First-principles data

According to PBEsol on HSE06 geometries, interstitial H (charge -1; 0.7 Å into the amorphous SiO2 from the interface at the Si face (0001) of 4H-SiC; nearest its centre are H at 0.0 Å, Si at 1.5 Å and H at 2.0 Å) in a stack of SiO2/4H-SiC structure (polar faces) after nitridation (remark: atoms' shifts narrowly missed their lab check; one small model of the interface) has an initial-state ΔBE(Si 2p) due to the defect (avg. of 2 atoms, lower ΔBE of 2 site types 3.3 Å from defect center) of -0.41 eV, an initial-state Si 2p core-electron binding energy shift (ΔCEBE) induced by the defect on one atom lying 3.3 Å from its centre, the higher in value of 2 classes at that radius of -0.27 eV, a defect-induced Si 2p BE shift without final-state effects (one atom 3.4 Å from the defect center, lower signed value of the 2 site types there) of -0.49 eV, an initial-state Si 2p core-electron binding energy shift (ΔCEBE) induced by the defect on one atom lying 3.4 Å from its centre, the higher in value of 2 classes at that radius of -0.40 eV, an initial-state shift in the 1s binding energy of one nitrogen atom caused by the defect centered 3.4 Å away of -0.67 eV and an initial-state shift in the 1s binding energy of one oxygen atom caused by the defect centered 3.5 Å away of -0.34 eV.